| crystal | space group | case | functional | result | experimental value |
|---|---|---|---|---|---|
| S3 Se1 Ta1 W1 | P3m1 | - | PBE+D3(BJ) | lattice constant a 3.260 Å; lattice constant c 12.18 Å; density 8.003 g/cm³; mean distance to the nearest neighbour 2.458 Å | - |
| NbVO5 | Pmn21 | -1% uniaxial strain along [010] | DFT-r2SCAN | lattice constant a 3.704 Å; lattice constant b 3.965 Å; lattice constant c 12.38 Å; density 4.089 g/cm³; mean distance to the nearest neighbour 1.769 Å; shortest distance from Nb to its first shell of neighbours 1.778 Å | - |
| Na2BiSbO6 | R3 | +1% biaxial strain in the (0001) plane | DFT-r2SCAN | lattice constant a 5.512 Å; lattice constant c 15.71 Å; density 5.696 g/cm³; mean distance to the nearest neighbour 2.087 Å; shortest distance from Bi to its first shell of neighbours 2.110 Å; longest distance from Bi to its first shell of neighbours 2.153 Å | - |
| Pb2Sn4S3Se3 | Pm | -1% uniaxial strain along [001] | DFT-PBE | lattice constant a 7.373 Å; lattice constant b 4.249 Å; lattice constant c 10.40 Å; density 6.228 g/cm³; mean distance to the nearest neighbour 2.890 Å; shortest distance from S to its first shell of neighbours 2.825 Å | - |
| As3 Ga4 Sb1 | P-43m | - | DFT-PBE | lattice constant a 5.872 Å; density 5.129 g/cm³; mean distance to the nearest neighbour 2.530 Å | - |
| cubic sodium tungsten bronze (NaWO3) | - | - | DFT-PBEsol | lattice constant a 3.872 Å; density 7.290 g/cm³; mean distance to the nearest neighbour 2.096 Å | a = 3.83 Å (perovskite) |
| B7 Ga1 N8 | Imm2 | - | r2SCAN+D3(BJ) | lattice constant a 2.578 Å; lattice constant b 26.57 Å; lattice constant c 4.546 Å; density 2.745 g/cm³; mean distance to the nearest neighbour 1.477 Å | - |
| Ge1 O4 Sn1 | Cmmm | at 5 GPa | DFT-PBEsol | lattice constant a 6.402 Å; lattice constant b 6.499 Å; lattice constant c 3.040 Å; density 6.704 g/cm³; mean distance to the nearest neighbour 1.917 Å; shortest distance from Ge to its first shell of neighbours 1.873 Å | - |